Calculated properties

compound & symmetry & case & functional & remark & result \\
\hline
zinc-blende Si$_{0.5}$Ge$_{0.5}$ & - & O$_\text{Ge}$ defect, substitution level 1/16 & DFT-PBE & - & average distance from the dopant site to its 4 nearest neighbors 2.378 Å; change in cell volume per atom -3.075 % \\
Al$_6$Cu$_2$Ru & P$\bar{3}$m1 & Fe$_\text{Ru}$ defect, substitution level 1/4 & WC & doubtful: it includes the strain energy of another functional's geometry & ΔE$_{sub}$ 0.76 eV \\
Ba$_2$CaO$_6$W & I4/m & - & vdW-DF2 & - & formation enthalpy -3.28 eV/atom \\
Sc4AlInN6 & Pm & - & DFT-PBE & doubtful: it includes the strain energy of another functional's geometry & formation energy referenced to the P21/m phases of Sc$_2$InN$_3$ and Sc$_2$AlN$_3$ 27.01 meV/atom \\
MoP$_2$ & C2/m & (1 0 0) surface plane, slab thickness = 3.7 Å & MACE-MPA-0 (machine-learned potential) & - & specific surface energy 1.41 J/m^2 \\
AgCu$_2$Sn & Pmn2$_1$ & (1 0 0) surface plane, slab thickness = 8.9 Å & PET-OMAD-S (machine-learned potential) & - & specific surface energy 0.91 J/m^2 \\
ordered In$_{0.5}$Al$_{0.5}$Sb & P$\bar{4}$m2 & Ge$_\text{Sb}$ defect, substitution level 1/16 & DFT-PBE & doubtful & ΔE$_{sub}$ 0.67 eV \\
GaIn$_5$Se$_6$ & Cm & two-dimensional structure, 2 ML & r2SCAN+D3(BJ) & - & mean nearest-neighbor separation 2.593 Å; thickness excluding van der Waals radii 13.82 Å; average interlayer spacing 8.404 Å \\
AlGaO$_3$ & R$\bar{3}$ & (0001) surface plane, slab thickness = 13.3 Å & SevenNet-l3i5 (machine-learned potential) & - & specific surface energy 0.88 J/m^2 \\
HfZrO4 & I41/a & (110) surface, 5.4 Å film & HSE06@PBE & - & calculated minimum direct band gap 4.753 eV \\
Mg$_2$O$_3$Zn & P$\bar{3}$m1 & neutral V$_\text{Mg}$ defect (site 1 of 3), 48 atoms per supercell, pure elements as reference & SevenNet-0 (machine-learned potential) & - & ΔE$_f$ 6.71 eV \\
ordered Zn$_2$Ge$_{0.5}$Si$_{0.5}$O$_4$ & I$\bar{4}$ & neutral V$_\text{O}$ defect (next to 1 Si), 28 atoms per supercell, pure elements as reference & MACE-MPA-0 (machine-learned potential) & - & ΔE$_f$ 5.51 eV \\
W₂MoTaCN₃ & P3m1 & - & PET-OMat-S (machine-learned potential) & - & B$_0$ 347 GPa \\
NaS$_2$ & I$\bar{4}$2d & (1 1 0) surface plane, slab thickness = 6.9 Å & DFT-PBE & - & specific surface energy 0.23 J/m^2 \\
beta-CsI$_3$Pb & - & - & DFT-PBE & - & calculated VBM–CBM gap 1.54 eV \\
GeHfO$_8$W$_2$ & Immm & - & DFT-PBE & - & D(E) averaged from about 0.4 eV below to about 0.4 eV above E$_F$ 0.300 states/eV per atom \\
MnP-type IrSi & Pnma & (001) surface, 6.3 Å film & DFT-PBE & - & mean nearest-neighbor separation 2.384 Å; z$_{max}$ − z$_{min}$ of the slab's atomic positions 5.237 Å; minimum interatomic distance 2.375 Å \\
CSi3 & P3m1 & (11-20) surface, 5.1 Å film & DFT-PBE & - & specific surface energy 0.90 J/m^2 \\
Si$_4$TiV & F222 & (1 1 0) surface plane, slab thickness = 4.0 Å & DFT (LDA) & - & calculated VBM–CBM gap 0.00 eV \\
Janus PtSSe & P3m1 & P$_\text{S}$ defect, substitution level 1/9 & optB88-vdW & - & D(E) averaged from about 0.4 eV below to about 0.4 eV above E$_F$ 0.194 states/eV per atom \\
ordered W$_{0.5}$Mo$_{0.5}$Se$_{0.75}$Te$_{1.25}$ & Pm & - & optB88-vdW & - & D(E) averaged from about 0.4 eV below to about 0.4 eV above E$_F$ 0.300 states/eV per atom \\
Ag$_{10}$Cu$_2$SbSn$_3$ & Pm & neutral Sb$_\text{Sn}$ defect (site 3 of 3), 32 atoms/cell & DFT-r2SCAN & - & mean outward relaxation of the nearest neighbours around the defect 0.025 Å; largest displacement magnitude among host-lattice atoms 0.046 Å \\
N$_5$Sc$_3$Y$_2$ & Immm & (0 1 0) surface plane, slab thickness = 7.0 Å & MACE-MPA-0 (machine-learned potential) & - & specific surface energy 1.16 J/m^2 \\
9R-SZn & R3m & neutral O$_\text{i}$ defect, 24-atom simulation cell, S-rich chemical potentials & PBE+D3(BJ) & doubtful: it includes the strain energy of another functional's geometry & ΔE$_f$ 0.16 eV \\